First-principles data

Calculations on the (100) surface of Sr2Cu2Zn in Immm (4.2 Å film) with r²SCAN+SOC (remark: doubtful: it includes the strain energy of another functional's geometry) yield a surface energy σ of 0.64 J m-2. With AM05, we obtain for a TaPtCuZn(110) slab in F-43m, No. 216 (13.0 Å thick film) (remark: doubtful: it includes the strain energy of another functional's geometry) a surface energy σ of 2.39 J m-2. With GAM, we obtain for a HfTa5W6(001) slab in Immm, No. 71 (13.7 Å thick film) (remark: doubtful: it includes the strain energy of another functional's geometry) a surface energy σ of 3.55 J m-2. With LDA, we obtain for the (101) surface of SrCa2Au3 in P4/mmm (13.8 Å film) (remark: doubtful: it includes the strain energy of another functional's geometry) a surface energy σ of 0.95 J m-2. With PET-OMAD-S (machine-learned potential), we obtain for an ordered Cs0.5Rb0.5PbBi(010) slab in Imm2, No. 44 (7.0 Å thick film) a surface energy σ of 0.17 J m-2. Calculations on a γ-MnSe(10-10) slab (14.3 Å thick film) with GGA-PBEsol (remark: not the ground state) yield a surface energy σ of 0.42 J m-2. Calculations on a BaScAuSe3(010) slab in P2_1/m, No. 11 (6.1 Å thick film) with HSE yield a surface energy σ of 0.56 J m-2. With GGA-PBEsol, we obtain for a RbAgO2(100) slab in Cmcm, No. 63 (9.3 Å thick film) a surface energy σ of 0.19 J m-2. With HSEsol, we obtain for a BaIr(11-20) slab in R-3m, No. 166 (8.7 Å thick film) (remark: doubtful: it includes the strain energy of another functional's geometry) a surface energy σ of 0.74 J m-2. With r²SCAN-L, we obtain for an AgBr3(10-10) slab in R-3m, No. 166 (12.1 Å thick film) (remark: doubtful: it includes the strain energy of another functional's geometry) a surface energy σ of 0.10 J m-2. Calculations on a CuIn2Sn2(110) slab in C2/c, No. 15 (11.2 Å thick film) with GGA-PBEsol yield a surface energy σ of 0.59 J m-2. Calculations on a Rb2NiSb2(100) slab in Cmcm, No. 63 (7.3 Å thick film) with r²SCAN+rVV10 yield a surface energy σ of 0.28 J m-2. With GGA-PBEsol, we obtain for a SrPtPoO6(11-20) slab in P312, No. 149 (8.1 Å thick film) (remark: doubtful: the cell isn't fully relaxed) a surface energy σ of 1.28 J m-2. With GGA-PBEsol, we obtain for a thortveitite-type Ca2As2O7(110) slab (5.5 Å thick film) (remark: doubtful: the cells may differ in a second way, such as a distortion that only some of them made, so their differences needn't come from the stated change) a surface energy σ of 0.65 J m-2. Calculations on a LiDySe2(11-20) slab in R-3m, No. 166 (4.0 Å thick film) with PBEsol+D3(BJ)+U (remark: doubtful: it includes the strain energy of another functional's geometry) yield a surface energy σ of 0.89 J m-2. With HISS, we obtain for the (001) surface of Pd2Al in I4/mmm (14.8 Å film) (remark: doubtful: it includes the strain energy of another functional's geometry) a surface energy σ of 1.41 J m-2. Calculations on a TiVMoCo(110) slab in P4mm, No. 99 (6.4 Å thick film) with r²SCAN yield a surface energy σ of 2.49 J m-2. Calculations on an Ag4Al7(001) slab in C2/m, No. 12 (13.1 Å thick film) with HSE12s (remark: doubtful: it includes the strain energy of another functional's geometry) yield a surface energy σ of 1.02 J m-2. Calculations on the (001) surface of LaBiO4 in C2/c (8.3 Å film) with HSE yield a surface energy σ of 0.96 J m-2. Calculations on an ordered In0.75Al0.25N(11-20) slab in R-3m, No. 166 (8.0 Å thick film) with r²SCAN+rVV10 yield a surface energy σ of 2.10 J m-2. With HSE, we obtain for an IrRh4Al5(101) slab in P4/mmm, No. 123 (11.7 Å thick film) (remark: doubtful: it includes the strain energy of another functional's geometry) a surface energy σ of 2.80 J m-2. With r²SCAN, we obtain for an AcScTeO6(11-20) slab in P312, No. 149 (5.4 Å thick film) a surface energy σ of 1.19 J m-2. Calculations on the (110) surface of Co3Cu2Al8 in Cmmm (13.1 Å film) with LDA (remark: doubtful: it includes the strain energy of another functional's geometry) yield a surface energy σ of 1.60 J m-2. Calculations on a Rh3Cu(11-20) slab in P-6m2, No. 187 (4.0 Å thick film) with HSE (remark: doubtful: it includes the strain energy of another functional's geometry) yield a surface energy σ of 2.03 J m-2. Calculations on a Nb8W(110) slab in I4/mmm, No. 139 (13.8 Å thick film) with GAM (remark: doubtful: it includes the strain energy of another functional's geometry) yield a surface energy σ of 2.63 J m-2. Calculations on the (100) surface of Ag2CdSiS4 in I-42m (8.3 Å film) with PET-MAD-S 1.6 (machine-learned potential) yield a surface energy σ of 0.80 J m-2. With PET-MAD-S 1.6 (machine-learned potential), we obtain for a Fr2WBr6(111) slab in Fm-3m, No. 225 (6.2 Å thick film) a surface energy σ of 0.13 J m-2. Calculations on a VCo2NiSi5(100) slab in Imm2, No. 44 (3.7 Å thick film) with r²SCAN yield a surface energy σ of 1.90 J m-2. Calculations on a CaNi2Ga2(100) slab in P4/nmm, No. 129 (6.2 Å thick film) with mBEEF (remark: doubtful: it includes the strain energy of another functional's geometry) yield a surface energy σ of 1.19 J m-2. With HSEsol+SOC, we obtain for the (100) surface of BaIrPdIn2 in P4/nmm (7.0 Å film) (remark: doubtful: it includes the strain energy of another functional's geometry) a surface energy σ of 0.93 J m-2. Calculations on a MoPd3(100) slab in I4/mmm, No. 139 (7.7 Å thick film) with r²SCAN+rVV10 (remark: doubtful: it includes the strain energy of another functional's geometry) yield a surface energy σ of 2.53 J m-2. Calculations on a FePt4Pd(110) slab in P4/mmm, No. 123 (7.7 Å thick film) with r²SCAN yield a surface energy σ of 2.05 J m-2.